Calculated properties

[PBEsol] Ru in P63/mmc, adsorbed atomic Cl on the (0001) surface, unreconstructed, with the A step (close-packed, with a square microfacet), on the vicinal (01-19) surface with terraces 10.5 Å wide on average, between A and B steps in turn, one Cl per 8.1 Å of step, with Cl at the step, bonded to 1 Ru of the step's edge: height above the unrelaxed step edge = 1.82 Å, offset from the unrelaxed step edge towards the lower terrace = 1.07 Å, shortest Cl-Ru distance = 2.23 Å
[PBEsol] Cu in Fm-3m, cubic, foreign Sn atom on the (111) crystal face, top-layer Sn_Cu substitution at the foot of the A step, unreconstructed (557) vicinal with 12.4 Å wide terraces, 1 Sn per 7.6 Å of step: height above the unrelaxed step edge = -1.53 Å, offset from the unrelaxed step edge towards the lower terrace = 1.64 Å, shortest Sn-Cu distance = 2.52 Å